rhombohedral YNi4As2 (yttrium nickel arsenide) (space group R-3m, rhombohedral) by r2SCAN -> interband imaginary permittivity ε″ at 0.5 eV 65, interband imaginary permittivity ε″ at 0.75 eV 50, interband imaginary permittivity ε″ at 1 eV 29, interband imaginary permittivity ε″ at 1.25 eV 22, interband imaginary permittivity ε″ at 1.5 eV 17, interband imaginary permittivity ε″ at 2 eV 14
tetragonal CaIr2Zn9 intermetallic (space group I41/amd, tetragonal) by r2SCAN -> interband imaginary permittivity ε″ at 3 eV 12, interband imaginary permittivity ε″ at 5 eV 5.1
rhombohedral LaRhCuZn intermetallic (space group R3m, rhombohedral) by r2SCAN -> interband imaginary permittivity ε″ at 3 eV 11, interband imaginary permittivity ε″ at 5 eV 4.8
TaVP (space group Pnma) by r2SCAN -> interband imaginary permittivity ε″ at 3 eV 18, interband imaginary permittivity ε″ at 5 eV 9.9
CaMgGa2 (space group P4/mmm) by r2SCAN -> interband imaginary permittivity ε″ at 0.5 eV 60, interband imaginary permittivity ε″ at 0.75 eV 52, interband imaginary permittivity ε″ at 1 eV 35, interband imaginary permittivity ε″ at 1.25 eV 26, interband imaginary permittivity ε″ at 1.5 eV 23, interband imaginary permittivity ε″ at 2 eV 10
Mg4Pt2InGa (space group P-6m2) by r2SCAN -> interband imaginary permittivity ε″ at 0.5 eV 18, interband imaginary permittivity ε″ at 0.75 eV 26, interband imaginary permittivity ε″ at 1 eV 19, interband imaginary permittivity ε″ at 1.25 eV 13, interband imaginary permittivity ε″ at 1.5 eV 10, interband imaginary permittivity ε″ at 2 eV 17
orthorhombic LaYCuSi3 (lanthanum yttrium copper silicide) (space group Fmmm, orthorhombic) by r2SCAN -> interband imaginary permittivity ε″ at 3 eV 14, interband imaginary permittivity ε″ at 5 eV 8.5
SrCa4Zn5 (space group P4/mmm) by r2SCAN -> interband imaginary permittivity ε″ at 3 eV 5.3, interband imaginary permittivity ε″ at 5 eV 4.2
orthorhombic Sc4TeSe3 (space group Pmmm, orthorhombic) by r2SCAN -> interband imaginary permittivity ε″ at 0.5 eV 34, interband imaginary permittivity ε″ at 0.75 eV 15, interband imaginary permittivity ε″ at 1 eV 7.0, interband imaginary permittivity ε″ at 1.25 eV 5.5, interband imaginary permittivity ε″ at 1.5 eV 6.0, interband imaginary permittivity ε″ at 2 eV 3.1
Ca2MgNiGa6 (space group P-3m1) by r2SCAN -> interband imaginary permittivity ε″ at 3 eV 18, interband imaginary permittivity ε″ at 5 eV 5.2
tetragonal NiCuAu6 intermetallic (space group I4/mmm, tetragonal) by r2SCAN -> interband imaginary permittivity ε″ at 3 eV 7.6, interband imaginary permittivity ε″ at 5 eV 5.4
orthorhombic Mo2RuSi (molybdenum ruthenium silicide) (space group Immm, orthorhombic) by r2SCAN -> interband imaginary permittivity ε″ at 3 eV 27, interband imaginary permittivity ε″ at 5 eV 15
tetragonal HoB2C2 (space group P4/mbm, tetragonal) by r2SCAN -> interband imaginary permittivity ε″ at 0.5 eV 18, interband imaginary permittivity ε″ at 0.75 eV 15, interband imaginary permittivity ε″ at 1 eV 4.8, interband imaginary permittivity ε″ at 1.25 eV 2.3, interband imaginary permittivity ε″ at 1.5 eV 1.3, interband imaginary permittivity ε″ at 2 eV 5.8
Nb5WMo4 (space group P4/mmm) by r2SCAN -> interband imaginary permittivity ε″ at 0.5 eV 51, interband imaginary permittivity ε″ at 0.75 eV 32, interband imaginary permittivity ε″ at 1 eV 27, interband imaginary permittivity ε″ at 1.25 eV 28, interband imaginary permittivity ε″ at 1.5 eV 29, interband imaginary permittivity ε″ at 2 eV 19
KTa2Te4 (space group C2/m) by r2SCAN+rVV10 -> interband imaginary permittivity ε″ at 3 eV 8.0, interband imaginary permittivity ε″ at 5 eV 11
Mn2FeIr (space group I-4m2) by r2SCAN -> interband imaginary permittivity ε″ at 0.5 eV 2.9, interband imaginary permittivity ε″ at 0.75 eV 27, interband imaginary permittivity ε″ at 1 eV 34, interband imaginary permittivity ε″ at 1.25 eV 41, interband imaginary permittivity ε″ at 1.5 eV 43, interband imaginary permittivity ε″ at 2 eV 26
orthorhombic ZrNbMo14 intermetallic (space group Cmmm, orthorhombic) by r2SCAN -> interband imaginary permittivity ε″ at 3 eV 23, interband imaginary permittivity ε″ at 5 eV 17
Y2ZnSi3 (space group Imm2) by r2SCAN -> interband imaginary permittivity ε″ at 0.5 eV 57, interband imaginary permittivity ε″ at 0.75 eV 43, interband imaginary permittivity ε″ at 1 eV 36, interband imaginary permittivity ε″ at 1.25 eV 36, interband imaginary permittivity ε″ at 1.5 eV 29, interband imaginary permittivity ε″ at 2 eV 19
tetragonal Mg3Ni4In intermetallic (space group P4/mmm, tetragonal) by r2SCAN -> interband imaginary permittivity ε″ at 0.5 eV 50, interband imaginary permittivity ε″ at 0.75 eV 24, interband imaginary permittivity ε″ at 1 eV 18, interband imaginary permittivity ε″ at 1.25 eV 16, interband imaginary permittivity ε″ at 1.5 eV 15, interband imaginary permittivity ε″ at 2 eV 10
tetragonal Ru2TiAl intermetallic (space group P4/mmm, tetragonal) by r2SCAN -> interband imaginary permittivity ε″ at 3 eV 25, interband imaginary permittivity ε″ at 5 eV 11
cubic LuMgAu2 intermetallic (space group Fm-3m, cubic) by r2SCAN -> interband imaginary permittivity ε″ at 3 eV 4.1, interband imaginary permittivity ε″ at 5 eV 5.1
CsCl-type LaCd (space group Pm-3m) by r2SCAN -> interband imaginary permittivity ε″ at 3 eV 8.1, interband imaginary permittivity ε″ at 5 eV 4.3
monoclinic Y6C2PSe3 (space group C2/m, monoclinic) by r2SCAN -> interband imaginary permittivity ε″ at 0.5 eV 3.5, interband imaginary permittivity ε″ at 0.75 eV 0.66, interband imaginary permittivity ε″ at 1 eV 0.28, interband imaginary permittivity ε″ at 1.25 eV 0.24, interband imaginary permittivity ε″ at 1.5 eV 1.1, interband imaginary permittivity ε″ at 2 eV 5.5
monoclinic Mg4Pt2In5 intermetallic (space group P2/m, monoclinic) by r2SCAN -> interband imaginary permittivity ε″ at 3 eV 7.4, interband imaginary permittivity ε″ at 5 eV 3.0